Simulation summary

| Crystal | Space group | Case | Theory | ΔE_ads of C* (DFT, BEEF-vdW) [eV] | BEEF-vdW adsorption energy of CH3 [eV] | ΔΔE_ads(C − CH3) from DFT with BEEF-vdW [eV] |
|---|---|---|---|---|---|---|
| BiPtTe | P213 | (100) surface | BEEF-vdW, on RPBE's structures | 4.29 | 0.75 | 3.54 |